Simulation summary

DFT-PBE run on MgZnO₂ (space group P3m1), Hᵢ (q = 0), 36-site supercell finished: max. displacement of host atoms = 0.766 Å
DFT-PBEsol run on rock-salt vanadium carbide (space group Fm3̄m), Oᵢ (q = 0), 32-site supercell finished: max. displacement of host atoms = 0.417 Å
DFT-PBE run on NbSF₂ (space group P4/mmm), Sᵢ (q = 0), 32-site supercell finished: max. displacement of host atoms = 0.690 Å
DFT-PBEsol run on In₃Al₃P₅As (space group P3m1), Asᵢ (q = 0), 36-site supercell finished: max. displacement of host atoms = 1.264 Å
PBE+D3(BJ) run on Sb6STe8 (space group P-1), neutral Te interstitial, 30-atom cell finished: max. displacement of host atoms = 1.434 Å
DFT-r2SCAN run on NbPS (space group Immm), Pᵢ (q = 0), 30-site supercell finished: max. displacement of host atoms = 1.111 Å
DFT-r2SCAN run on MgCu2 (space group Fd-3m), neutral O interstitial, 24-atom cell finished: max. displacement of host atoms = 0.207 Å
DFT-r2SCAN run on cristobalite-type BPO4 (space group I-4), neutral Li interstitial, 30-atom cell finished: max. displacement of host atoms = 0.084 Å
DFT-PBEsol run on marcasite-type copper diselenide, Hᵢ (q = 0), 24-site supercell finished: max. displacement of host atoms = 0.431 Å
DFT-PBEsol run on HfZr₂TiO₈ (space group Pm), V_O (q = 0) (site 6 of 8), 24-site supercell finished: max. displacement of host atoms = 0.122 Å
DFT-PBEsol run on AlB2-type hafnium diboride (space group P6/mmm), Hᵢ (q = 0), (0001)-oriented, in-plane biaxial strain of +1.6%, supercell size 24 atoms finished: max. displacement of host atoms = 0.050 Å
DFT-PBE run on Ti₂CN (space group R3̄m), Oᵢ (q = 0), 28-site supercell finished: max. displacement of host atoms = 0.217 Å
DFT-PBE run on Ca2SnPCl3 (space group P4/mmm), neutral Cu interstitial, 28-atom cell finished: max. displacement of host atoms = 0.381 Å
DFT-PBE run on MgSnAs₂ (space group R3m), Hᵢ (q = 0), 28-site supercell finished: max. displacement of host atoms = 0.297 Å
DFT-PBE run on GaAlN2 (space group P3m1), neutral Al interstitial, under +2% of biaxial strain in the (0001) plane, 32-atom cell finished: max. displacement of host atoms = 1.292 Å
DFT-PBE run on Mg₂Cd₃Hg₃Se₈ (space group P222), Seᵢ (q = 0), 32-site supercell finished: max. displacement of host atoms = 1.044 Å
DFT-r2SCAN run on Zn₄SSeTe₂ (space group P4̄2m), Sᵢ (q = 0), 32-site supercell finished: max. displacement of host atoms = 1.024 Å
DFT-PBE run on Ti4CN3 (space group P4/mmm), neutral C interstitial, 32-atom cell finished: max. displacement of host atoms = 1.292 Å
DFT-PBEsol run on InAlSb₂ (space group P4̄m2), Alᵢ (q = 0), 32-site supercell finished: max. displacement of host atoms = 0.228 Å
DFT-PBEsol run on PbGeSi₁₄ (space group P4̄2m), Cuᵢ (q = 0), 32-site supercell finished: max. displacement of host atoms = 0.127 Å
DFT-PBEsol run on CrB-type calcium monosilicide (space group Cmcm), Oᵢ (q = 0), 32-site supercell finished: max. displacement of host atoms = 0.196 Å
DFT-PBE run on MgO (space group R-3m), neutral Li interstitial, under -2.4% of biaxial strain in the (111) plane, 32-atom cell finished: max. displacement of host atoms = 0.255 Å
DFT-PBEsol run on GeSi₃ (space group Pmm2), Siᵢ (q = 0), 32-atom supercell under +1% (100) biaxial strain ({110} of the parent cubic lattice) (remark: doubtful: the result may have an error that comes from the set-up or the analysis) finished: max. displacement of host atoms = 2.317 Å
DFT-r2SCAN run on Cd3SSe2 (space group I-4m2), neutral Cd interstitial, 30-atom cell finished: max. displacement of host atoms = 0.257 Å
DFT-r2SCAN run on SnSiO₄ (space group P2₁), Oᵢ (q = 0), 24-site supercell finished: max. displacement of host atoms = 0.438 Å
DFT-r2SCAN run on Cu (space group Fm-3m), neutral H interstitial, 27-atom cell finished: max. displacement of host atoms = 0.040 Å
DFT-PBEsol run on CoNi2Si6 (space group Immm), neutral Co interstitial, 36-atom cell finished: max. displacement of host atoms = 2.655 Å
DFT-PBEsol run on rock-salt silver chloride (space group Fm3̄m), Agᵢ (q = 0), 32-site supercell finished: max. displacement of host atoms = 1.105 Å
DFT-r2SCAN run on cubic tungsten trioxide, Oᵢ (q = 0), 32-site supercell finished: max. displacement of host atoms = 0.006 Å
DFT-PBEsol run on AlNbO₄ (aluminum niobate) (space group Pnc2), Oᵢ (q = 0), 48-site supercell finished: max. displacement of host atoms = 0.405 Å
DFT-PBEsol run on Cd₄S₃Se (space group P3m1), Hᵢ (q = 0), 32-site supercell finished: max. displacement of host atoms = 0.803 Å
DFT-PBE run on ZrHf2N4 (space group Pm), neutral F interstitial, 28-atom cell finished: max. displacement of host atoms = 0.395 Å